Calculated properties

oxidative addition reaction Mo(C6H6)(CO)2 + CH3OH → MoH(C6H6)(CH3O)(CO)2 in the gas phase; transition-state theory with Eckart tunneling on ωB97M-V//ωB97X-D3(BJ) (remark: this method missed its lab check on rates; may be far slower at low pressure); log10 of the ratio of reaction rate to collision rate at 100 °C in the high-pressure limit -9.1; log10 of the ratio of reaction rate to collision rate at 200 °C in the high-pressure limit -8.4; log10 of the ratio of reaction rate to collision rate at 300 °C in the high-pressure limit -7.8; log10 of the ratio of reaction rate to collision rate at 400 °C in the high-pressure limit -7.4
gas-phase reaction GeH4 + HBr → GeH3Br + H2; transition-state theory with Eckart tunneling on ωB97M-V//ωB97X-D3(BJ) (remark: this method missed its lab check on rates); log10 of the ratio of reaction rate to collision rate at 100 °C in the high-pressure limit -25.2; log10 of the ratio of reaction rate to collision rate at 200 °C in the high-pressure limit -20.4; log10 of the ratio of reaction rate to collision rate at 300 °C in the high-pressure limit -17.2; log10 of the ratio of reaction rate to collision rate at 400 °C in the high-pressure limit -14.9